formula & space group & method & shear modulus G [GPa] & tensile modulus [GPa] & lab value \\
\hline
In1 Mo3 O8 Y1 & No. 166 & r2SCAN+rVV10 & 39.2 & 96.7 & - \\
B4 Co1 Fe3 Ni4 & No. 39 & r2SCAN & 119 & 308 & - \\
polylithionite-1M (KLi2AlSi4O10F2) & No. 5 & r2SCAN+rVV10 & 36 & 91 & - \\
Cu3 F1 Li4 Ni1 O7 & No. 160 & r2SCAN+U & 28 & 79 & - \\
ferric fluoride & No. 191 & r2SCAN+U & 44 & 114 & - \\
FeAl2O4 & I41/amd & r2SCAN+U+rVV10 & 85 & 224 & FeAl2O4 (hercynite, spinel, Fd-3m): shear modulus 84.5 GPa (single crystal, 298 K) \\
K2 Nb3 O11 V1 & No. 1 & r2SCAN & 75 & 190 & - \\
WC-type vanadium(III) nitride & - & r2SCAN & 279 & 664 & VN (Fm-3m): shear modulus 159 GPa (isotropic average); VN (cubic, Fm-3m): Young's modulus 380 GPa (298 K) \\